formula, space group, system, theory, density of states within about 0.2 eV of the Fermi level [states/eV per atom], energy relative to the unstrained cell [meV/atom], "uniaxial stress, positive in tension [GPa]"
HfTiB₂, Pmc2₁, +2% [100] uniaxial strain, PBEsol, 0.502, 6.618, 9.063